r²SCAN gives an O atom (of a hydroxyl; neighbours Ga at 1.85 Å (which has 5 O), Ga at 2.04 Å (5 O); H at 0.982 Å; 0.98 Å from the defect) at interstitial H (charge +1; as a hydroxyl; nearest metals Zn at 2.4 Å, Ga at 2.4 Å, Ga at 2.5 Å, Ga at 2.5 Å and Zn at 2.6 Å) in non-crystalline In–Ga–Zn oxide with [In]:[Ga]:[Zn] = 1:3:6 (remark: not checked against measurements; a learned potential made the glass; includes a lasting rearrangement of the glass; without the cell's charged background, about 0.2 eV higher per unit of positive charge; with the core hole its sign may differ) an initial-state O 1s binding-energy shift (relative to its element's mean in the defect-free film) of 0.36 eV and an initial-state O 1s binding-energy shift (relative to the same atom without the defect) of 0.44 eV.
r²SCAN predicts that an O atom (bonded to 2 In, 1 Ga and 1 Zn; 2.79 Å from the defect) at interstitial H (charge -1; as H on metal; nearest metals In at 1.8 Å, In at 2.1 Å, Zn at 2.6 Å, Ga at 3.1 Å and In at 3.2 Å) in non-crystalline In–Ga–Zn oxide with [In]:[Ga]:[Zn] = 3:1:2 (remark: not checked against measurements; a learned potential made the glass; usually not the lowest form at this charge; without the cell's charged background, about 0.2 eV higher per unit of positive charge; with the core hole its sign may differ) has an initial-state O 1s binding-energy shift (relative to its element's mean in the defect-free film) of 0.55 eV and an initial-state O 1s binding-energy shift (relative to the same atom without the defect) of -0.12 eV.
r²SCAN predicts that an O atom (bonded to 3 Ga; 3.95 Å from the defect) at interstitial H (charge -1; as a hydroxyl; nearest metals Ga at 2.4 Å, Ga at 2.7 Å, Ga at 2.8 Å, Ga at 2.9 Å and Ga at 3.1 Å) in amorphous Ga2O3 (remark: not checked against measurements; a learned potential made the glass; metals trap two of the electrons, and in HSE06 such forms are almost never as stable as charge +1; without the cell's charged background, about 0.2 eV higher per unit of positive charge; with the core hole its sign may differ) has an initial-state O 1s binding-energy shift (relative to its element's mean in the defect-free film) of 0.07 eV and an initial-state O 1s binding-energy shift (relative to the same atom without the defect) of 0.09 eV.
r²SCAN predicts that an O atom (bonded to 2 In, 1 Ga and 1 Zn; 3.89 Å from the defect) at an O vacancy holding one H (charge +1; as H on metal; the missing O was bonded to 3 In and 1 Ga; nearest metals In at 1.9 Å, In at 2.2 Å, In at 2.6 Å, Ga at 2.7 Å and In at 3.8 Å) in amorphous In-Ga-Zn oxide (In:Ga:Zn = 3:2:1) (remark: not checked against measurements; a learned potential made the glass; without the cell's charged background, about 0.2 eV higher per unit of positive charge; with the core hole its sign may differ) has an initial-state O 1s binding-energy shift (relative to its element's mean in the defect-free film) of -0.32 eV and an initial-state O 1s binding-energy shift (relative to the same atom without the defect) of -0.01 eV.